{"formula": "Pr3Cu4Sn4", "sg": "Immm", "xc": "DFT-r2SCAN", "shear modulus [GPa]": 52, "Young's modulus E [GPa]": 129}
{"formula": "InAlS3", "sg": "P61", "xc": "DFT-r2SCAN", "theoretical density [g/cm^3]": 3.32, "E_compound − E_competing phases [meV atom⁻¹]": -11, "cohesive energy [eV/atom]": 3.99}
{"formula": "LaP7", "sg": "#14", "case": "Ba_La defect", "xc": "r²SCAN, against HSE06's band edges", "donor depth below Ec [eV]": 1.28, "acceptor ionisation energy (EA − EV) [eV]": 0.16, "deepest defect transition level, from the nearer of the VBM and CBM [eV]": 0.16}
{"formula": "Ca8Pt7VF48", "sg": "#148", "xc": "r²SCAN0", "remark": "the magnetic order is undecided", "maximum magnetic moment on an individual atom [Bohr magnetons]": 0.79, "magnetization [T]": 0.01}